* TaRh2B4 (Immm, No. 71): BLYP volume 10.0 Å³/atom
* ScPtAu2 (P4/mmm, No. 123): r2SCAN-L volume 17.6 Å³/atom